Calculated properties

With AM05, we obtain for N2 Sr1 Zr1 (R-3m, No. 166) an atomic volume of 14.4 Å^3/atom.

With r2SCAN, we obtain for Ti5VC6 (C2/m) an atomic volume of 9.9 Å^3/atom.

Calculations on MgFeO2 (Pmmm) (+1% biaxial strain in the (001) plane) with PBE yield an atomic volume of 10.0 Å^3/atom.

With PBE, we obtain for MgSnO2 (Imma) (Imm2 order) an atomic volume of 17.9 Å^3/atom.